{"compound": "Mn3HgTe4", "space_group": "P1", "system": "+3% uniaxial strain along [010], other dimensions held", "method": "r²SCAN+rVV10", "max. atomic spin moment m_s [Bohr magnetons]": 4.534}
{"compound": "HgSrF4", "space_group": "P4/mmm", "method": "HSE12s", "optical absorption threshold at 10 per micron [eV]": 5.998, "reflectance at 589 nm [%]": 4.810, "n(589 nm)": 1.562, "extinction coefficient κ (λ = 589 nm)": 0.000, "n(193 nm)": 1.847, "extinction coefficient κ (λ = 193 nm)": 0.254}